Computed values

With SCAN, we obtain for VB2 (R-3m) a density of states N(E) averaged over approximately E_F ± 0.2 eV of 0.185 states/eV per atom.

Calculations on trigonal In6Ag2Ga (P-3m1, No. 164) with HSE06 hybrid DFT yield a density of states N(E) averaged over approximately E_F ± 0.2 eV of 0.313 states/eV per atom.

With DFT-LDA, we obtain for trigonal Ta2W7 (P-3m1, No. 164) a density of states N(E) averaged over approximately E_F ± 0.2 eV of 0.360 states/eV per atom.

With LAK, we obtain for La2ScTe (R-3m) a density of states N(E) averaged over approximately E_F ± 0.2 eV of 0.804 states/eV per atom and a mean Fermi speed of 2.670 10⁵ m/s.

With rMS-RPBEl, we obtain for monoclinic La3Ni4Ga2 (C2/m, No. 12) (under biaxial strain of -0.8% in the (100) plane) a density of states N(E) averaged over approximately E_F ± 0.2 eV of 0.791 states/eV per atom.

Calculations on tetragonal Li8Ge (I4/mmm, No. 139) with r2SCAN meta-GGA yield a density of states N(E) averaged over approximately E_F ± 0.2 eV of 0.289 states/eV per atom.

With HSE06 hybrid DFT, we obtain for hexagonal Hf3Pt2CoAl3 (P-62m, No. 189) a density of states N(E) averaged over approximately E_F ± 0.2 eV of 0.380 states/eV per atom.

With DFT-LDA, we obtain for cubic perovskite SrFeO3 (Pm-3m) a density of states N(E) averaged over approximately E_F ± 0.2 eV of 0.241 states/eV per atom, a near-E_F spin polarization of -34.09 % and a maximum atom-resolved spin moment of 2.583 μ_B. When it is measured, the ordered moment is 2.7 μB (cubic perovskite, for Fe, 77 K, stoichiometric, helical order).

Calculations on InAsSTe2 (Imm2) with r2SCAN meta-GGA (remark: doubtful) yield a density of states N(E) averaged over approximately E_F ± 0.2 eV of 0.335 states/eV per atom.

Calculations on tetragonal Pd5Cu4 (I4/mmm, No. 139) (under biaxial strain of +1% in the (100) plane) with DFT-LDA yield a density of states N(E) averaged over approximately E_F ± 0.2 eV of 0.782 states/eV per atom.

With TASK, we obtain for rhombohedral Nb2TiTa2C5 (R3m, No. 160) (at 2 GPa) a density of states N(E) averaged over approximately E_F ± 0.2 eV of 0.277 states/eV per atom.

With N12, we obtain for rhombohedral Hf5Al2N3 (R-3m, No. 166) a density of states N(E) averaged over approximately E_F ± 0.2 eV of 0.336 states/eV per atom.

With r2SCAN meta-GGA, we obtain for orthorhombic Ta2W6NbMo (Amm2, No. 38) a density of states N(E) averaged over approximately E_F ± 0.2 eV of 0.420 states/eV per atom.

Calculations on trigonal Sr2In6Cd (P-3m1, No. 164) with HSE06 hybrid DFT yield a density of states N(E) averaged over approximately E_F ± 0.2 eV of 0.381 states/eV per atom.

With r2SCAN meta-GGA, we obtain for CoPt2Zn (P4mm) a density of states N(E) averaged over approximately E_F ± 0.2 eV of 0.443 states/eV per atom, a mean Fermi speed of 5.800 10⁵ m/s, a near-E_F spin polarization of -22.28 %, a maximum atom-resolved spin moment of 1.957 μ_B and an orbital moment of the most magnetic element of 0.078 μ_B.

Calculations on tetragonal SmFe2C2 (I4/mmm, No. 139) (under biaxial strain of -1.5% in the (100) plane) with DFT (PBEsol) yield a density of states N(E) averaged over approximately E_F ± 0.2 eV of 1.873 states/eV per atom, a near-E_F spin polarization of 70.68 %, a maximum atom-resolved spin moment of 5.462 μ_B, a strain-induced change in total energy of 5.041 meV/atom and an average in-plane stress (tensile positive) of -4.867 GPa.